Simulation summary

## Ta3C2 in R-3c, rhombohedral
LDA (VWN) results
DOS near EF (about ±0.2 eV): 0.481 states/eV per atom

## ZrPt2SSe5 in P3m1, trigonal, +0.75% uniaxial strain along [0001]
GFN1-xTB (tight binding) results
remark: doubtful: it relaxed to a cell whose proportions differ from the given one's by over 8%
DOS near EF (about ±0.2 eV): 0.730 states/eV per atom
strain energy per atom: 0.129 meV per atom
uniaxial normal stress (compression negative): 0.426 GPa

## cubic Mn2FeGa, -3% biaxial strain in the (001) plane, other dimensions held
DFT-HSE06 results
DOS near EF (about ±0.2 eV): 0.385 states/eV per atom
degree of spin polarisation around EF: -41.62 %
largest local spin magnetic moment μ_spin: 4.261 μ_B

## Sc3RhNi2 in P4/mmm, tetragonal
vdW-DF results
DOS near EF (about ±0.2 eV): 0.632 states/eV per atom